Calculated properties

Q: What does rVV10 give for a 2D sheet of monoclinic CaSrI$_{4}$ (P2/m) (1 layer)?
A: The ionization potential is 6.80 eV.

Q: What does r²SCAN give for the (001) facet of orthorhombic Au$_{2}$TlRbI$_{4}$ (I222) (8.7 Å film)?
A: The ionization potential is 6.10 eV.

Task: estimate the HSE06 result for the (110) facet of half-Heusler IrTiAs (F$\bar{4}$3m) (6.2 Å film).
Answer: ionization potential 4.28 eV

Q: What does HSE06 give for the (010) facet of orthorhombic AuSrP (Cmc2$_{1}$) (11.5 Å film)?
A: The ionization potential is 4.27 eV.

Task: estimate the r²SCAN result for the (110) facet of cubic Na$_{2}$KSb (Fm$\bar{3}$m) (5.4 Å film).
Answer: ionization potential 2.66 eV

Q: What does HSE06 give for the (100) facet of orthorhombic Ga$_{3}$N$_{2}$P (Imm2) (10.2 Å film)?
A: The ionization potential is 6.00 eV.

Task: estimate the r²SCAN result for the (100) facet of orthorhombic VCdO$_{3}$ (Pnma) (14.3 Å film).
Answer: ionization potential 3.99 eV

Task: estimate the optPBE-vdW result for the (010) surface of Ga2SSe2 (Cm) (9.4 Å film).
Answer: ionization potential 5.86 eV

Task: estimate the PBEsol+D3+SOC result for a 2D sheet of trigonal GaSF (P3m1) (1 layer) (remark: doubtful).
Answer: ionization potential 7.05 eV

Task: estimate the HLE16 result for the (010) facet of orthorhombic CuBSe$_{2}$ (Pna2$_{1}$) (7.3 Å film).
Answer: ionization potential 6.71 eV

Q: What does LDA give for the (010) facet of monoclinic SnPbSSe (Cm) (6.3 Å film)?
A: The ionization potential is 5.01 eV.

Task: estimate the HISS result for I-site S in a sheet of TlCaTeI (1 in 9) (remark: doubtful).
Answer: ionization potential 6.55 eV

Task: estimate the HSE06 result for a sheet of Mo2SSe2Te (remark: doubtful).
Answer: ionization potential 5.74 eV

Task: estimate the HISS result for the (001) surface of α-AgVO3 (C2/c) (10.6 Å film).
Answer: ionization potential 8.40 eV

Task: estimate the r2SCAN+D4 result for the (100) facet of monoclinic Al$_{5}$P$_{2}$As$_{3}$ (C2) (17.7 Å film).
Answer: ionization potential 5.14 eV

Q: What does r2SCAN+D3(BJ) give for a 2D sheet of monoclinic Sn$_{2}$Pt$_{3}$SeS$_{9}$ (Cm) (2 layers) (remark: doubtful)?
A: The ionization potential is 6.13 eV.